1. single Ca atom on free-standing monolayer 1H-MoTe2 with one Te of the top layer substituted by O: rev-vdW-DF2 on r²SCAN+rVV10 geometries (remark: the same calculation in r2SCAN+rVV10 missed its lab check) binding energy at the most stable site, relative to the free atom (positive = bound) 2.39 eV, saddle-point energy for permeation relative to the free atom 1.03 eV, energy relative to an adatom on the pristine sheet at its deepest site -1.43 eV, energy change from an adatom on the pristine sheet to the transition state for crossing the sheet 1.99 eV
2. aluminum (Fm-3m), Ti-P complex formed by replacing two Al atoms with one Ti and one P, 108-site cell, d_pair = 4.66 Å, site-to-site distance 4.88 Å, 2 host neighbors in common: RPBE on rescaled r²SCAN geometries (remark: the same calculation in r2SCAN missed its lab check on indium's pairs in Cu and Ag) Eb (positive if bound) 0.060 eV
3. iridium (Fm-3m), Mn_Ir-C_i pair, 2.05 Å pair in a 108-site cell, 4 host atoms common to both first shells, C–Ir coordination number 5: RPBE on rescaled r²SCAN geometries (remark: not checked against measurements; the functionals find different magnetic states) Eb (positive if bound) 0.301 eV
4. ruthenium aluminide (Pm-3m), C_i-O_i defect pair, CsCl type structure, 108-site supercell, 2.49 Å apart, sharing 1 host neighbour, C beside 2 Al and 4 Ru, O beside 2 Al and 2 Ru: RPBE on rescaled r²SCAN geometries (remark: not checked against measurements) Eb (positive if bound) -0.619 eV
5. single Y atom on freestanding 1H-MoTe2 monolayer with an Te divacancy formed by removing the top and bottom Te atoms of one column: RPBE on r²SCAN+rVV10 geometries (remark: the same calculation in r2SCAN+rVV10 missed its lab check; at its deepest site the atom has taken the place of one Mo, which it pushed off) binding energy at the most stable site, relative to the free atom (positive = bound) 3.96 eV, energy relative to an adatom on the pristine sheet at its deepest site -2.65 eV
6. single N atom on free-standing 1L h-BN with a 21.8° 5–7 tilt grain boundary and B–B bonds, relaxed defect has inequivalent sides, one taken as the top: r²SCAN+rVV10 (remark: barely checked against measurements) binding energy at the most stable site (relative to the free atom, positive if bound) 4.52 eV, deepest-site binding energy relative to ½ N2 (negative if favourable) 0.25 eV, deepest-site energy referenced to an adatom on the defect-free sheet -4.34 eV
7. ruthenium (P6_3/mmc), Ti on one Ru site paired with Cl displaced from the center of a second, vacant Ru site, cell with 96 lattice sites, actual separation 3.71 Å, nominal site separation 4.27 Å, 3 bridging host atoms, Cl 3-fold coordinated to Ru: RPBE on rescaled r²SCAN geometries (remark: the same calculation in r2SCAN missed its lab check on indium's pairs in Cu and Ag; may include binding to the vacancy beside Cl) Eb (positive if bound) -0.030 eV
8. one Cs atom on suspended single-layer 1H-MoSe2 containing one Mo vacancy: RPBE on r²SCAN+rVV10 geometries (remark: the same calculation in r2SCAN+rVV10 missed its lab check) binding energy at the most stable site, relative to the free atom (positive = bound) 2.39 eV, saddle-point energy for permeation relative to the free atom 2.68 eV, energy relative to an adatom on the pristine sheet at its deepest site -1.39 eV, energy change from an adatom on the pristine sheet to the transition state for crossing the sheet 3.68 eV